trigonal RhNi₂Al₃ (P3̄m1) by DFT (PBE) => formation energy from the elements -0.77 eV per atom